First-principles data

With ωB97M-V//ωB97X-D3(BJ), we obtain for the electron-induced heterolytic cleavage TaF4(NiPr2) → TaF3(NiPr2)⁺ + F⁻ with isomerization of the cation in the gas phase (remark: not checked against measurements) a thermochemical threshold energy at 0 K of 8.79 eV. Calculations on the gas-phase dissociative electron attachment e⁻ + Y(NMe2)2(OH) → Y(NMe2)(OH)⁻ + NMe2 with B2GP-PLYP-D3(BJ)//ωB97X-D3(BJ) (remark: not checked against measurements) yield a thermochemical threshold energy at 0 K of 2.78 eV. Calculations on the gas-phase ion-pair formation e⁻ + BMe2(dmae) → BMe2⁺ + dmae⁻ + e⁻ (dmae: 2-dimethylaminoethoxo) with r2SCAN-D4//ωB97X-D3(BJ) (remark: not checked against measurements) yield a thermochemical threshold energy at 0 K of 9.95 eV. With B2GP-PLYP-D3(BJ)//ωB97X-D3(BJ), we obtain for gas-phase dissociative attachment (e + Cr(CO)5(N2) → N2 + Cr(CO)5⁻) (remark: not checked against measurements; spin-contaminated) a thermochemical threshold energy at 0 K of -0.69 eV.